Calculated properties

1. non-polar orthorhombic Hf₀.₇₅Zr₀.₂₅O₂ (space group Pbcn) doped with 3.12 cat.% Ca and charge-balanced by oxygen vacancies on 1.56% of oxygen sites, cell and ions relaxed to zero stress, single Hf₂₃Zr₈CaO₆₃ SQS cell: r2SCAN+rVV10 mean Ca charge state from Bader partitioning, positive for electron loss 1.59 e, mean Hf charge state from Bader partitioning, positive for electron loss 2.73 e, mean Zr charge state from Bader partitioning, positive for electron loss 2.69 e, mean O charge state from Bader partitioning, positive for electron loss -1.36 e